DFT results

Compound & Symmetry & Case & Method & Result \\
\hline
orthorhombic TiGeO$_4$ & #65 & - & DFT-r2SCAN & theoretical bandgap energy 1.69 eV \\
4H-SiC & - & P63mc starting geometry (form 2) & DFT-PBE & total-energy difference E − E_P3m1 -0.32 meV/atom \\